Calculated properties

Crystal	Symmetry	Method	Result
As1 P2 Sc4 Te1	No. 65	MACE-MPA-0 (machine-learned potential)	E_f -1.37 eV atom⁻¹
Ag1 Al7 Ca2	No. 115	WC	calculated energy band gap 0.00 eV